r²SCAN run on BeIn2S4 (Fd-3m) finished: incompressibility = 82 GPa
r²SCAN run on YMgSi (P63/mmc) finished: incompressibility = 66 GPa
r²SCAN run on beta-CaO3Si (P-1) finished: incompressibility = 103 GPa; vs experimental value: CaO3Si (perovskite, Pm-3m): bulk modulus = 232 GPa (298 K, isothermal)
r²SCAN run on Hf2BN (Cmcm) finished: modulus of rigidity = 148 GPa, E = 365 GPa
r²SCAN run on ReSi12Ti3W2 (P2) finished: volumetric mass density = 7.08 g cm⁻³, ΔE vs. competing phases = 32 meV/atom, atomisation energy per atom = 5.61 eV atom⁻¹, D(E_F) = 0.33 per eV per atom
r²SCAN+rVV10 run on zinc blende Sn0.5Si0.5 finished: calculated band gap E_g = 0.75 eV
HSE06 with spin-orbit coupling run on AgGaHg2S4 (Pmn21) finished: HSE06 direct–fundamental gap difference including SOC = 0.00 eV, decrease in the HSE06 bandgap on including SOC = 0.01 eV
r²SCAN run on GaNOZn (P3m1), temperature: 300 finished: κ_ph ∥ c (300 K, BTE, r2SCAN) = 61.45 W/mK
r²SCAN+rVV10 run on BiO4Y (C2/c) finished: calculated band gap E_g = 1.42 eV
r²SCAN+U run on CaO8ThV2 (C2/c) finished: modulus of rigidity = 41 GPa, E = 109 GPa
Boltzmann equation in PET-MAD, on a structure that the potential relaxed and DFT didn't run on Ge3O8Ti (Cmmm), temperature: 300 finished: MLIP-BTE fraction of phonon thermal conductivity arising from intermode tunneling at 300 K = 2.21 %, τ_4ph⁻¹/τ_tot⁻¹ for heat-carrying phonons at T = 300 K (machine-learned potential, Boltzmann equation) = 3.2 %, phonon mean free path at 50% cumulative lattice thermal conductivity at 300 K (BTE, machine-learning potential) = 45.9 nm, a-axis lattice thermal conductivity at 300 K (BTE, machine-learned potential) = 21.18 W/mK, κ_L along b at 300 K (BTE, MLIP) = 22.30 W/mK, c-axis κ_lat at 300 K from Boltzmann transport with a machine-learned force field = 32.84 W/mK
r²SCAN+D4 run on O9Se2Ta2 (C2/m) finished: net magnetic moment μ = 0.00 Bohr magnetons per atom